- LiMg$_2$ (10$\bar{1}$0) surface in #155, 4.7 Å film: PET-MAD-S 1.6 (machine-learned potential) surface energy γ 0.70 J/m²
- LiMnAs (100) surface in #129, 5.7 Å film: PBE (remark: not the ground state; doubtful: it includes the strain energy of another functional's geometry) surface energy γ 0.65 J/m²
- ordered Ta$_{0.5}$Nb$_{0.5}$N (100) surface in #44, 4.4 Å film: PBE surface energy γ 2.99 J/m²
- SrNi$_2$Ge$_2$ (101) surface in #139, 11.5 Å film: PBE (remark: doubtful: it includes the strain energy of another functional's geometry) surface energy γ 0.99 J/m²
- ilmenite-type MgGeO3 in R-3, (0001) surface, 13.9 Å film: r2SCAN surface energy γ 1.14 J/m²
- Na$_2$LiSbO$_4$ (11$\bar{2}$0) surface in #187, 5.4 Å film: PBEsol surface energy γ 0.37 J/m²
- geikielite (MgTiO$_3$), (11$\bar{2}$0) surface, 10.2 Å film: rigid-ion Morse (force field) surface energy γ 1.77 J/m²
- ordered Mg$_{0.2}$Zn$_{0.8}$S (11$\bar{2}$0) surface in #160, 3.9 Å film: LDA (remark: doubtful: it includes the strain energy of another functional's geometry) surface energy γ 0.61 J/m²
- AlB$_2$N$_2$P (100) surface in #44, 4.0 Å film: PBE+D3 (remark: doubtful: it includes the strain energy of another functional's geometry) surface energy γ 1.35 J/m²
- YSc$_3$InN$_5$ (010) surface in #44, 9.2 Å film: MACE-MPA-0 (machine-learned potential) surface energy γ 1.10 J/m²
- CaB$_6$ (110) surface in #221, 11.7 Å film: PET-MAD-S 1.6 (machine-learned potential) surface energy γ 3.44 J/m²
- In$_3$Ga$_2$AlP$_6$ (100) surface in #5, 6.0 Å film: r2SCAN surface energy γ 0.82 J/m²
- ordered AlAs$_{0.5}$Sb$_{0.5}$ (11$\bar{2}$0) surface in #156, 8.4 Å film: PET-MAD-S 1.6 (machine-learned potential) surface energy γ 0.59 J/m²
- Cu$_4$TiS$_4$ (001) surface in #121, 5.2 Å film: MACE-MPA-0 (machine-learned potential) surface energy γ 0.32 J/m²
- Ba$_3$Sc$_2$O$_6$ (101) surface in #139, 12.1 Å film: rigid-ion Morse (force field) surface energy γ 0.88 J/m²
- ordered In$_{0.25}$Al$_{0.75}$As (010) surface in #8, 4.1 Å film: r2SCAN (remark: doubtful: it includes the strain energy of another functional's geometry) surface energy γ 0.59 J/m²
- TaWCO (11$\bar{2}$0) surface in #156, 7.6 Å film: PBE surface energy γ 1.07 J/m²
- orthorhombic CaZrO$_3$ (100) surface, 5.8 Å film: LDA (remark: doubtful: it includes the strain energy of another functional's geometry) surface energy γ 1.46 J/m²
- wurtzite CdTe in P63mc, (10-10) surface, 16.2 Å film: PET-MAD-S 1.6 (machine-learned potential) surface energy γ 0.25 J/m²
- ordered Zr$_{0.5}$Ti$_{0.5}$O$_2$ (001) surface in #13, 7.6 Å film: rigid-ion Morse (force field) surface energy γ 1.44 J/m²
- TaTiAl$_8$ (110) surface in #10, 7.6 Å film: EAM (force field) surface energy γ 1.10 J/m²
- rock-salt LaS (001) surface in #225, 11.6 Å film: PET-OMat-S (machine-learned potential) surface energy γ 0.53 J/m²
- CoNiCu (110) surface in #107, 7.0 Å film: EAM (force field) surface energy γ 1.81 J/m²
- ferroelectric LiNbO3 in R3c, (11-20) surface, 7.8 Å film: SevenNet-l3i5 (machine-learned potential) surface energy γ 0.96 J/m²
- WMoSi4 in C2/m, (100) surface, 15.7 Å film: PBE surface energy γ 2.39 J/m²
- WRh$_3$ (0001) surface in #194, 4.4 Å film: PBEsol (remark: doubtful: it includes the strain energy of another functional's geometry) surface energy γ 2.81 J/m²
- MoP in P-6m2, (11-20) surface, 8.0 Å film: PBEsol surface energy γ 2.74 J/m²
- t-ZrO$_2$ (100) surface, 3.6 Å film: PBE (remark: doubtful: it includes the strain energy of another functional's geometry) surface energy γ 0.76 J/m²; vs expt.: ZrO2 (tetragonal, P42/nmc): mean surface energy = 0.9 J/m² (powder, nanostructure, surface enthalpy, nanocrystalline, area from XRD crystallite size, oxide melt solution calorimetry)
- hexagonal Na$_3$Bi (10$\bar{1}$0) surface in #194, 4.7 Å film: LDA (remark: doubtful: it includes the strain energy of another functional's geometry) surface energy γ 0.47 J/m²
- AgTe$_2$Se (100) surface in #139, 11.7 Å film: PBE surface energy γ 0.27 J/m²
- Zn2SSe in P63mc, (10-10) surface, 10.3 Å film: PET-OMat-S+D3(BJ) (machine-learned potential) surface energy γ 0.68 J/m²
- Li$_3$PS$_4$ (100) surface in #121, 14.0 Å film: r2SCAN (remark: doubtful: it includes the strain energy of another functional's geometry) surface energy γ 0.53 J/m²